First-principles data

We ran r²SCAN+rVV10 on a ferroelectric Pca2_1 Hf0.5Zr0.5O2(001) film sandwiched between Nb(110) electrodes under short-circuit conditions (8 cation planes thick, ordered alloy, bcc Nb strained to fit the film, abrupt single-domain model, polarization counted from cubic fluorite, planes counted from the interface that the polarization points away from) (remark: not checked against measurements) and found that its local density of states at the Fermi energy in cation plane 7 is 0.018 per eV per cation and its local density of states at the Fermi energy in cation plane 8 is 0.24 per eV per cation.
We ran transition-state theory on r²SCAN+rVV10 on H2O adsorbed on a full inhibitor layer of benzenethiol (bound by PhSH + OH* → C6H5S* + H2O; 4.2 per nm²) on amorphous HfO2 with 6.7 OH per nm² (1.19 nm² cell, gas at 10 Pa) (remark: this method missed its lab check on layers' densities and losses; one patch of a glass that a learned potential made) and found that its log10(equilibrium coverage) of the molecularly adsorbed species at 250 °C, as a fraction of sites and with reactions neglected is -2.0.
We ran r²SCAN+rVV10 on a free-standing (-101) film of 8 cation layers cut from monoclinic (P21/c) ZrO2 (with 4 H2O taken up on each face per 35 Å² cell) (remark: not checked against measurements) and found that its tensile surface stress along the 5.23 Å in-plane lattice vector (compression negative) is 0.71 N/m, its surface stress in the in-plane direction orthogonal to the 5.23 Å edge of the surface cell (positive values tensile) is 1.54 N/m and its absolute in-plane shear surface stress parallel to the 5.23 Å cell edge is 0.00 N/m.
We ran HSE06 on V_Si near the interface of Si0.5Ge0.5 grown pseudomorphically on Si(001) (Si side of interface 1, 2.0 Å in, site bound to 4 Si) (remark: one site in one model; a nearby site is lower; a lower state of another sort isn't counted; this method missed its lab check; includes rebonding) and found that its total mass-weighted displacement, 0/-2 is 9.6 amu^½ Å.